Q: What does r2SCAN-D4//ωB97X-D3(BJ) give for the gas-phase oxidative addition Ru(CO)3 + SiH2Cl2 → RuH(SiHCl2)(CO)3 (remark: the same calculation in ωB97M-V missed its lab check on transition metals' reaction enthalpies)?
A: The heat of reaction ΔH at 298 K is -185.8 kJ mol⁻¹.

Q: What does r2SCAN-D4//ωB97X-D3(BJ) give for the homogeneous gas-phase silylation step AlCl3 + SiH2Cl2 → Al(SiHCl2)Cl2 + HCl (remark: not checked against measurements)?
A: The heat of reaction ΔH at 298 K is 150.0 kJ mol⁻¹.